Calculations on an intermediate of the gas-phase ligand exchange Pt(MeCp)(CH3)3 + Al(CH3)2Cl → Pt(MeCp)(CH3)2Cl + Al(CH3)3 (singlet, both breaking and forming bonds present) with ωB97M-V//ωB97X-D3(BJ) (remark: not checked against measurements) yield a 298 K enthalpy referenced to the isolated reactants of 41.5 kJ mol⁻¹. With HSE06 ΔSCF on r²SCAN+rVV10 geometries, we obtain for a surface Ge atom (bonded to H and 3 Ge; 0.4 Å below the adsorbate-free surface's top heavy atom) beside reacted HCl (split into Cl (on Ge) and H (on Ge)) on bare Ge(100), with buckled dimers (p(2×2)) (coverage 0.78 per nm²) (remark: a 3p hole stands in for the 3d one; other products may be lower) a BE(Ge 3d5/2) relative to E_vac of the surface prior to adsorption (single-line experimental calibration) of 34.04 eV and a Ge 3d5/2 BE shift from the substrate signal of 0.22 eV. With scalar-relativistic LDA, we obtain for an isolated pair of neutral Ar and Tl atoms (lowest electronic state found, classical scattering by the repulsive part of the potential, by centre-of-mass energy) (remark: not checked against measurements) a σm at 100 eV of 4.71 Å², a σm at 300 eV of 2.84 Å², a σm at 1000 eV of 1.53 Å² and a σm at 3000 eV of 0.790 Å². With rev-vdW-DF2, we obtain for interstitial oxygen just below the Al/Ni-terminated (110) surface of NiAl (weakest-bound O at 5.7 atoms/nm² (4/cell), most stable subsurface site at depth ≤ 2.15 Å, others still adsorbed) a wavenumber ν̃ of the lowest of three localised oxygen vibrations in a static lattice of 345 cm^-1, a median of the three oxygen vibration frequencies in the rigid-lattice approximation of 369 cm^-1 and an O local vibrational mode (LVM) frequency, highest of three, host frozen of 629 cm^-1. Calculations on the copper-nitrogen pair (Cu_{i}–N_{O}) in low quartz (SiO2) (charge +1, spin 1/2, about C1 symmetry, nucleus: O with 2 Si at 1.63 to 1.67 Å and 1 Cu at 2.31 Å, 2.31 Å from the atom with the most spin) with HSE06 hybrid DFT yield an isotropic hyperfine interaction with the oxygen-17 nucleus of -27.7 MHz, an anisotropic ¹⁷O hyperfine coupling constant b (A∥ = a + 2b) of -7.60 MHz, an oxygen-17 quadrupole coupling constant (QCC) of -4.73 MHz, an asymmetry parameter of the electric-field-gradient (EFG) tensor of 0.63, a Voronoi spin population of the atom of 0.038 electrons and a local s-channel spin population (PAW-sphere projection) of 0.003 electrons. Calculations on Pd5Al in #62 with r²SCAN+rVV10//rev-vdW-DF2 (remark: not checked against measurements; counts from a falsely ferromagnetic state of an element) yield a ΔfG at T = 200 °C within the harmonic approximation of -0.455 eV per atom, a ΔfG at T = 300 °C within the harmonic approximation of -0.455 eV per atom and a ΔfG at T = 400 °C within the harmonic approximation of -0.455 eV per atom. Calculations on the gas-phase reaction Rh(MeCp)(chd) → Rh(cyclo[CH2CHCHCHCHCH]) + cyclo[C(CH3)CHCH2CHCH] (chd: 1,3-cyclohexadiene) with RPBE//PBE0-D3(BJ) (remark: not checked against measurements; a ground state's spin is unsure) yield a molar reaction enthalpy at 298 K of 268.4 kJ mol⁻¹. With PBEsol on rescaled r²SCAN geometries, we obtain for an interstitial carbon atom (C_{i}) in IrSi in #62 (in equilibrium with CH4 and H2 at 1 bar each, compound phases excluded) (remark: not checked against measurements) a base-10 logarithm of the solid solubility of carbon at 100 °C in atoms per matrix atom of -42.3, a base-10 logarithm of the solid solubility of carbon at 400 °C in atoms per matrix atom of -21.2 and a base-10 logarithm of the solid solubility of carbon at 800 °C in atoms per matrix atom of -11.2. With DD-r²SCAN, we obtain for Ni on Hf's site in monoclinic HfO2 in P21/c (in its lowest form at each charge) (remark: the spin is unsure; the supercell may bias an open shell's anisotropy; not checked against measurements) a slope of the defect formation energy versus biaxial strain in the (001) plane (tensile positive) for charge state 0 of 107 meV/% and a slope of defect formation energy vs. axial tensile strain, uniaxial stress in the [100] direction, q = 0 of -11 meV/%. Calculations on the reaction Al(EtCp)(CH3)* → Al(EtCp)* + CH3* on Al/Co-terminated CoAl(110) with RPBE//rev-vdW-DF2 (remark: this method puts whole depositions too far uphill) yield a reaction energy with each species adsorbed separately of -0.49 eV. Calculations on ZrCp(NMe2)3 adsorbed on bare CoSi2(111), ending in a Si-Co-Si trilayer (coverage 0.91 per nm², intact) with r²SCAN+rVV10 (remark: not checked against measurements) yield an adsorption energy (negative if bound) of -2.76 eV. With one-shot HSE06 on r²SCAN+rVV10 orbitals and geometries, we obtain for a free-standing (001) film of 10 cation layers cut from rutile (P42/mnm) SnO2 (bare) (remark: not checked against measurements; a one-shot gap may be too wide; the k-mesh can miss a band edge) an average electron affinity (EA) of the top and bottom surfaces of 5.23 eV and a calculated bandgap (counting any surface states) of 2.32 eV. With LAK on r²SCAN geometries, we obtain for an O atom (bonded to 3 Ga; 3.16 Å from the defect) at interstitial H (charge -1; as a hydroxyl; nearest metals Ga at 2.5 Å, Ga at 2.5 Å, Ga at 2.6 Å, Ga at 2.7 Å and Ga at 2.7 Å) in glassy Ga2O3 (remark: such values missed their lab check; a learned potential made the glass; metals trap two of the electrons, and in HSE06 such forms are almost never as stable as charge +1; includes a lasting rearrangement of the glass) an electric quadrupole coupling constant C_Q of the O-17 nucleus of 4.26 MHz. With HSE06 hybrid DFT, we obtain for a Si atom (bonded to 2 O at 1.60 to 1.61 Å and 2 N at 1.69 to 1.73 Å; 0.8 Å into the amorphous SiO2 from the interface) in a stack of nitrided SiO2 on Si0.75Ge0.25(110) strained to Si (remark: one small model of the interface) a ground-state IAO charge of Si of 1.67 e. With HSE06-D3(BJ)//r²SCAN+rVV10, we obtain for HfCl4 adsorbed on a full inhibitor layer of butanethiol (bound by BuSH + OH* → C4H9S* + H2O; 2.7 per nm²), less one molecule per cell, on a-TiO2 (4.1 OH/nm²) (surface cell area 1.46 nm²) (remark: not checked against measurements; one patch of a glass that a learned potential made) an energy of molecular adsorption, with negative values meaning bound of -2.26 eV. With RPBE on r²SCAN+rVV10 geometries, we obtain for one Bi atom on free-standing monolayer InSe with one Se vacancy in the upper face (remark: not checked against measurements; the path crosses beside the opening; may not be converged; from below, a trap on the path costs more to leave) an out-of-plane diffusion barrier across the sheet from the top side, from the landing site of 2.89 eV and an out-of-plane diffusion barrier across the sheet from the bottom side, from the landing site of 1.08 eV.